Computed values

Calculations on the reaction PCl3 → PCl2* + Cl* (opening one of the surface's Si-Si bonds) on Si(100)-(2×1), with one H on each dimer atom (1.18 nm² cell) with HSE06-D3(BJ)//r2SCAN+rVV10 (remark: r2SCAN+rVV10 missed its lab check on barriers) yield an energy barrier with respect to the adsorbed state of 1.47 eV and an apparent barrier (transition state vs. separated reactants) of 1.00 eV.
With HSE06-D3(BJ)//r2SCAN+rVV10, we obtain for the reaction O-H* + Ru(C6H6)(chd) → O-Ru(chd)(C6H6·H)* (Ru(C6H6)(chd) = (benzene)(1,3-cyclohexadiene)ruthenium) on non-crystalline SiO2 with 4.1 surface OH groups per square nanometer (1.45 nm² cell) (remark: r2SCAN+rVV10 missed its lab check on barriers; a lower path may exist; one patch of a glass that a learned potential made; the slab has a lower form) an energy barrier with respect to the adsorbed state of 2.11 eV and an apparent barrier (transition state vs. separated reactants) of 0.92 eV.
Calculations on the reaction Ru(C6H6)(chd) → Ru(C6H6)* + chd (Ru(C6H6)(chd) = (benzene)(1,3-cyclohexadiene)ruthenium) on amorphous Si3N4 with 4.3 NH2 and 4.3 NH per nm² (1.16 nm² cell) with optB88-vdW//r2SCAN+rVV10 (remark: r2SCAN+rVV10 missed its lab check on barriers; a lower path may exist; from a constrained structure, not a true saddle; its edge-sharing tetrahedra may be unusually reactive; one patch of a glass that a learned potential made; the slab has a lower form) yield an energy barrier with respect to the adsorbed state of 2.49 eV and an apparent barrier (transition state vs. separated reactants) of 1.45 eV.
With HSE06-D3(BJ)//r2SCAN+rVV10, we obtain for the reaction SiHCl3(g) → SiHCl2* + Cl* (dissociative adsorption; the two halves go to facing atoms of two dimer rows) at whichever two nearby dimer atoms give the lowest path (bare Si and bare Si) on clean Ge(001)-2×1 whose outermost atomic layer is Si (2.56 nm² cell) (remark: r2SCAN+rVV10 missed its lab check on barriers; a barrierless path may exist) an activation energy with respect to the adsorbed reactant of 0.25 eV, an apparent activation energy (TS relative to the separated reactants) of -0.46 eV, a reverse activation barrier Ea(rev) of 1.49 eV and an overall activation energy, largest rise from any state to a later one of 0.25 eV.